First-principles data

- Re diffusion in Rh (bulk): RPBE (remark: the same calculation in r2SCAN missed its lab check; not relaxed in its magnetic state) migration energy of the Re–vacancy pair on Rh sites 2.55 eV